Calculated properties

amorphous InGaZnO4 of low density (5.24 g/cm³), O atom (neighbours Zn at 1.94 Å (which has 4 O), Zn at 1.96 Å (4 O), In at 2.00 Å (4 O); 3.72 Å from the defect) at an O vacancy (charge 0; the missing O was bonded to 1 In, 1 Ga and 1 Zn; nearest metals Zn at 1.7 Å, In at 1.7 Å, Ga at 2.8 Å, In at 3.1 Å and Ga at 3.3 Å), 1 eV broadening, energy scale calibrated to ZnO's measured peak; r2SCAN with a full core hole (remark: not checked against measurements; a learned potential made the glass); O K-edge absorption cross section at the 1st of 2 peaks 1.06 Mb; σ_abs at O K-edge peak 2 of 2 0.40 Mb